DFT results

compound, symmetry, system, theory, remark, result
gas-phase dissociative electron attachment e⁻ + Zn(OH)(hfac) → Zn(hfac) + OH⁻, -, hfac: hexafluoroacetylacetonato, r2SCAN-D4//ωB97X-D3(BJ), not checked against measurements, thermochemical reaction threshold ΔE(0 K) 2.37 eV
gaseous RhBr2⁺, -, "triplet, cation of: rhodium dibromide", r2SCAN-D4//ωB97X-D3(BJ), "the singlet is spin-contaminated, so the true gap is probably about twice this; a ground state's spin is unsure", singlet energy relative to the triplet (without ZPE) 0.17 eV
gas-phase reaction BiCl2(OEt) → BiCl2 + OEt, -, -, ωB97M-V//PBE0-D3(BJ), not checked against measurements, bond dissociation energy at 298 K (as an enthalpy) 246.5 kJ mol⁻¹; Gibbs energy change on reaction at 298 K and 1 bar 191 kJ mol⁻¹; Gibbs energy change on reaction at 500 K and 1 bar 152 kJ mol⁻¹; Gibbs energy change on reaction at 700 K and 1 bar 112 kJ mol⁻¹
elementary step NH2NH* + * → NH2N* + H* on Ru(10-11), -, -, r2SCAN+rVV10//rev-vdW-DF2, the same calculation in rev-vdW-DF2 missed its lab check, Ea from the adsorbed reactant 1.39 eV
splitting of surface-bound Si2H6 into 2 surface-bound SiH3 fragments on iridium(111) with a pre-existing silicon coverage of 7.8 atoms per nm², -, slab cell with a surface area of 1.03 nm², r2SCAN+rVV10//rev-vdW-DF2, the same calculation in rev-vdW-DF2 missed its lab check on clean surfaces' barriers, Ea from the adsorbed reactant 0.58 eV; transition-state energy relative to the separately adsorbed products 2.18 eV; ETS − E(gas-phase reactant) 0.21 eV
Ir3Ta, Pm-3m, "slip by 1/6[11-2] on (111), between atomic planes 2.25 Å apart", DFT (r2SCAN), not checked against measurements, "unstable SFE with out-of-plane relaxation only 1019 mJ/m²; normalised shear displacement at the peak of the γ-line, out-of-plane relaxation only 0.64; maximum restoring stress, relaxation along the plane normal only 15.94 GPa; generalised stacking fault energy at complete slip, with relaxation restricted to the normal direction 986 mJ/m²"
CH4 on Al-terminated Al3Ti(110), -, -, rev-vdW-DF2, this method missed its lab check, adsorption energy (negative values indicate binding) -0.13 eV
dissociative electron attachment to gas-phase NiCl(OH) forming OH⁻ and NiCl, -, -, ωB97M-V//ωB97X-D3(BJ), not checked against measurements; an electronic state is unsure, thermochemical reaction threshold ΔE(0 K) 1.93 eV
gas-phase dissociation InCl2(dmp)⁺ → InCl(dmp)⁺ + Cl, -, dmp: 3-dimethylaminopropyl, ωB97M-V//ωB97X-D3(BJ), not checked against measurements, reaction energy for dissociation at 0 K 1.72 eV
removal of one sulfur atom from an isolated NbS2 molecule to leave NbS, -, -, CCSD(T)//ωB97X-D3(BJ), not checked against measurements, bond dissociation energy at 0 K 5.07 eV
Pd atom occupying an Ru site in amorphous Ru50Ta50, -, mean value over the sites sampled, DFT (r2SCAN), a learned potential made the glass, Bader partial charge of palladium -0.92 e; volume of the Bader basin of Pd 16.6 Å^3; m_Pd 0.0 μB; shortest interatomic distance from Pd 2.57 Å
breakup of the free negative ion CF2BrI⁻ into CFBrI and F⁻ fragments, -, -, ωB97M-V//ωB97X-D3(BJ), not checked against measurements, reaction energy for dissociation at 0 K 3.01 eV
amorphous InGaZnO_x (In/Ga/Zn molar ratio 2/1/1), -, "O atom (bonded to 1 In, 1 Ga and 1 Zn; 2.45 Å from the defect) at interstitial H (charge +1; as a hydroxyl; nearest metals Zn at 2.6 Å, In at 2.6 Å, In at 2.6 Å, Zn at 3.0 Å and Ga at 3.0 Å)", DFT (r2SCAN), such values missed their lab check; a learned potential made the glass, C_Q(¹⁷O) 5.33 MHz; electric field gradient asymmetry parameter 0.69
indium gallium zinc oxide (ZnInGaO4), R3m, Cr interstitial, hybrid DFT (HSE06), a lower state may be missing; less sure for a partly filled d or f shell; an unsure finite-size correction; the carriers may be the host's own; a charge may not be stable; the host's gap may be too narrow; the guest may have taken a host atom's site; this method missed its lab check, (6+/4+) defect level above the top of the valence band 0.30 eV; (6+/4+) defect level below the bottom of the conduction band 2.73 eV
dissociative ionization of gaseous CH2Cl2 into CHCl2 + H⁺ + 2 e⁻ by electron impact, -, -, r2SCAN-D4//ωB97X-D3(BJ), -, thermochemical reaction threshold ΔE(0 K) 17.41 eV
amorphous InGaZnO_x (In/Ga/Zn molar ratio 1/2/1), -, "Ga atom (bonded to 4 O; to 5 O without the defect; 2.61 Å from the defect) at interstitial H (charge -1; as a hydroxyl; nearest metals Ga at 2.5 Å, Ga at 2.6 Å, Ga at 2.6 Å, In at 2.7 Å and Ga at 3.4 Å)", DFT (r2SCAN), "not checked against measurements; a learned potential made the glass; metals trap two of the electrons, and in HSE06 such forms are almost never as stable as charge +1; includes a lasting rearrangement of the glass; without the cell's charged background, about 0.2 eV higher per unit of positive charge; with the core hole its sign may differ", "initial-state Ga 1s core-level binding energy shift relative to the Ga average in the defect-free film -0.14 eV; Ga 1s binding energy shift without final-state effects, relative to the same atom in the absence of the defect 0.16 eV"
isolated system of one neutral copper atom and one neutral zirconium atom, -, "lowest potential curve found, separated-atom asymptote set to zero", scalar-relativistic ωB97M-V, not checked against measurements, interaction energy at a separation of 0.25 Å 11716.5 eV; interaction energy at a separation of 0.3 Å 7531.0 eV; interaction energy at a separation of 0.35 Å 5042.1 eV; interaction energy at a separation of 0.4 Å 3515.9 eV; interaction energy at a separation of 0.45 Å 2503.1 eV; interaction energy at a separation of 0.5 Å 1828.6 eV
gas-phase dissociative electron attachment e⁻ + InMe(OiPr) → In(OiPr)⁻ + CH3, -, -, r2SCAN-D4//ωB97X-D3(BJ), not checked against measurements, thermochemical reaction threshold ΔE(0 K) 0.30 eV
gas-phase dissociative ionization e⁻ + ScCl2(OiPr) → ScCl2 + OiPr⁺ (rearranged) + 2 e⁻, -, -, PBE0-D3(BJ)//ωB97X-D3(BJ), not checked against measurements, thermochemical reaction threshold ΔE(0 K) 10.73 eV
5-layer stack of GaS in AbbA BccB CaaC AbbA BccB stacking, -, "sites labeled bottom to top, uppercase for anions and lowercase for cations", rev-vdW-DF2, not checked against measurements, in-plane lattice constant held at the single-layer value 3.600 Å; areal binding energy per interlayer interface 15.92 meV/Å^2; electrostatic potential of the top vacuum region relative to the bottom one -64.3 mV; perpendicular 2D polarization P⊥ (positive from bottom to top) -0.569 pC/m
antipolar Pbca-Hf0.5Zr0.5O2 with 6.25% of the host cations replaced by yttrium and 1.56% of the oxygen sites left vacant to compensate, -, "epitaxially strained to the (001) plane of the polar phase at +1% biaxial strain, in its own lowest-energy orientation, single Hf15Zr15Y2O63 SQS", r2SCAN+rVV10, -, "cell volume normalised by the number of cation sites 33.89 Å^3; σin-plane, mean (+ tensile, − compressive) 2.9 GPa"
L12 scandium trialuminide, -, Sc-site Mn, DFT (PBEsol), not checked against measurements, "Ω_rel -8.4 Å^3; local moment of the impurity atom 2.8 μB; defect-induced magnetic moment change ΔM 3.0 μB; slope of the defect formation energy versus biaxial strain in the (001) plane (tensile positive) 75 meV/%; slope of defect formation energy vs. axial tensile strain, uniaxial stress in the [100] direction 31 meV/%"
"Pca2_1 Hf0.5Zr0.5O2:(La,Ti) with 6.25% La and 3.12% Ti on the cation sublattice and 1.56% charge-compensating V_O on the O sublattice", -, "zero external stress, single Zr15Hf14La2TiO63 SQS cell, concerted ferroelectric switching via tetragonal geometry", DFT (LDA), the same calculation in r2SCAN+rVV10 missed its lab check; real films switch at far lower fields, "theoretical intrinsic coercivity from the steepest slope of the polarization-reversal path, forward 11.5 MV/cm; theoretical intrinsic coercivity from the steepest slope of the polarization-reversal path, backward 8.2 MV/cm"
Cl_O in amorphous In-Ga-Zn-O (In:Ga:Zn = 1:3:6), -, "at an O site originally bonded to In at 2.12 Å, Zn at 2.15 Å, In at 2.29 Å, In at 2.41 Å, Fermi level at the conduction band minimum, against ½Cl2 and ½O2", HISS, a learned potential made the glass; not checked against measurements; one site in one model, charged-state formation energy (q = -1) 0.08 eV